First-principles data

Fe6Co5Pt (space group Pmmm)
functional: EAM (force field)
remark: without LO-TO splitting
highest Γ-point phonon frequency: 317 1/cm